Computed values

Task: estimate the DFT-PBEsol result for Pt_5 on monolayer h-BN (lowest form found, unreacted with the surface) (remark: the same calculation in r2SCAN+rVV10 missed its lab check).
Answer: per-atom dissociation energy of the supported cluster into isolated adatoms 1.80 eV, ΔE for detaching one adatom to infinite separation on the surface 2.21 eV, formation energy per atom relative to the bulk metal 2.52 eV and fragmentation energy into adsorbed clusters of 3 and 2 atoms 3.53 eV